{"formula": "Hf2ZrRu3", "sg": "P4/mmm", "xc": "r²SCAN", "minimum Hf–Ru interatomic distance [Å]": 2.80, "minimum Zr–Ru interatomic distance [Å]": 2.82}
{"formula": "Au1 Li6 Sn1", "sg": "R-3m, rhombohedral", "xc": "r²SCAN", "minimum Li–Au interatomic distance [Å]": 2.66, "shortest Li–Li bond length [Å]": 2.66, "minimum Li–Sn interatomic distance [Å]": 2.83}
{"formula": "Co4 Mg1 Ti5", "sg": "P4/mmm, tetragonal", "xc": "r²SCAN", "minimum Ti–Co interatomic distance [Å]": 2.56, "shortest Mg–Mg bond length [Å]": 2.98}
{"formula": "Ge2 Ir1 La1 Mg1", "sg": "I-4m2, tetragonal", "xc": "r²SCAN", "shortest Ge–Ge bond length [Å]": 2.58, "minimum Ir–Ge interatomic distance [Å]": 2.58, "minimum Mg–Ge interatomic distance [Å]": 2.58, "minimum La–Ge interatomic distance [Å]": 3.24}
{"formula": "Co1 O6 Pb1 Se2", "sg": "Pna2_1, orthorhombic", "xc": "r2SCAN+U", "minimum Se–O interatomic distance [Å]": 1.66, "minimum Co–O interatomic distance [Å]": 2.02, "minimum Pb–O interatomic distance [Å]": 2.50}
{"formula": "Hg2 Ir1 Na3 O6", "sg": "C2/m, monoclinic", "xc": "r²SCAN", "minimum Ir–O interatomic distance [Å]": 1.96, "minimum Na–O interatomic distance [Å]": 2.31, "minimum Hg–O interatomic distance [Å]": 2.35}
{"formula": "Au1 Ba1 In2 Sn1", "sg": "I4mm, tetragonal", "xc": "r²SCAN", "minimum Au–Sn interatomic distance [Å]": 2.75, "minimum Au–In interatomic distance [Å]": 2.80, "minimum Ba–Sn interatomic distance [Å]": 3.64}
{"formula": "Ag5Cu3(PO4)4", "sg": "C2/c", "xc": "r²SCAN", "minimum P–O interatomic distance [Å]": 1.52, "minimum Cu–O interatomic distance [Å]": 1.91, "minimum Ag–O interatomic distance [Å]": 2.21}
{"formula": "Au1 La2 Ni2", "sg": "Cmmm, orthorhombic", "xc": "r²SCAN", "shortest Ni–Ni bond length [Å]": 2.46, "minimum Ni–Au interatomic distance [Å]": 2.76, "minimum La–Ni interatomic distance [Å]": 2.93}
{"formula": "KMo2O2(PO4)(P2O7)", "sg": "C2/c", "xc": "r2SCAN+U", "minimum P–O interatomic distance [Å]": 1.49, "minimum Mo–O interatomic distance [Å]": 1.66, "minimum K–O interatomic distance [Å]": 2.72}
{"formula": "La8Rh5Ag", "sg": "I-4", "xc": "r²SCAN", "minimum La–Rh interatomic distance [Å]": 2.77, "minimum La–Ag interatomic distance [Å]": 3.04}
{"formula": "Pt1 Y1 Zn4", "sg": "Cmcm, orthorhombic", "xc": "r²SCAN", "shortest Zn–Zn bond length [Å]": 2.53, "minimum Pt–Zn interatomic distance [Å]": 2.54, "minimum Y–Zn interatomic distance [Å]": 2.98}
{"formula": "ScTi2Co3", "sg": "P4/mmm", "xc": "r²SCAN", "minimum Ti–Co interatomic distance [Å]": 2.54, "minimum Sc–Co interatomic distance [Å]": 2.76}
{"formula": "Pa1 Rb3 S6 Tl2", "sg": "C2/m, monoclinic", "xc": "r2SCAN+rVV10", "minimum Pa–S interatomic distance [Å]": 2.66, "minimum Tl–S interatomic distance [Å]": 2.92, "minimum Rb–S interatomic distance [Å]": 3.24}
{"formula": "Sc1 Ti5 Zn6", "sg": "C2/m, monoclinic", "xc": "r²SCAN", "minimum Ti–Zn interatomic distance [Å]": 2.72, "minimum Sc–Zn interatomic distance [Å]": 2.80}
{"formula": "Ag2 Br9 Ca1 Cs3", "sg": "P-3m1, trigonal", "xc": "r2SCAN+rVV10", "minimum Ag–Br interatomic distance [Å]": 2.68, "minimum Ca–Br interatomic distance [Å]": 2.82, "minimum Cs–Br interatomic distance [Å]": 3.84}
{"formula": "Ag6 Al6 Mg1", "sg": "P6/mmm, hexagonal", "xc": "r²SCAN", "shortest Al–Al bond length [Å]": 2.67, "minimum Ag–Al interatomic distance [Å]": 2.70, "minimum Mg–Ag interatomic distance [Å]": 2.97}
{"formula": "Al5 Sn1 Sr5", "sg": "P-6m2, hexagonal", "xc": "r²SCAN", "shortest Al–Al bond length [Å]": 2.71, "minimum Sr–Al interatomic distance [Å]": 3.34, "minimum Sr–Sn interatomic distance [Å]": 3.36}
{"formula": "Hf3Mn2Zn", "sg": "P4/mmm", "xc": "r²SCAN", "minimum Hf–Mn interatomic distance [Å]": 2.82, "minimum Hf–Zn interatomic distance [Å]": 2.86}
{"formula": "MgAg2Au", "sg": "P4/mmm", "xc": "r²SCAN", "shortest Ag–Ag bond length [Å]": 2.86, "minimum Mg–Au interatomic distance [Å]": 2.86}
{"formula": "Ag1 Eu1 O8 W2", "sg": "C2/m, monoclinic", "xc": "r²SCAN", "minimum W–O interatomic distance [Å]": 1.77, "minimum Eu–O interatomic distance [Å]": 2.34, "minimum Ag–O interatomic distance [Å]": 2.37}
{"formula": "Mo2 Ni5 Pt2", "sg": "C2/m, monoclinic", "xc": "r²SCAN", "minimum Mo–Ni interatomic distance [Å]": 2.42, "shortest Ni–Ni bond length [Å]": 2.55, "minimum Ni–Pt interatomic distance [Å]": 2.56}
{"formula": "Bi1 Ga1 In1", "sg": "I4mm, tetragonal", "xc": "r2SCAN+rVV10", "minimum In–Ga interatomic distance [Å]": 3.07, "minimum Ga–Bi interatomic distance [Å]": 3.20}
{"formula": "Ga1 Mg2 Rh4 Ti1", "sg": "P4/mmm, tetragonal", "xc": "r²SCAN", "minimum Mg–Rh interatomic distance [Å]": 2.64, "minimum Rh–Ga interatomic distance [Å]": 2.64, "minimum Ti–Rh interatomic distance [Å]": 2.64}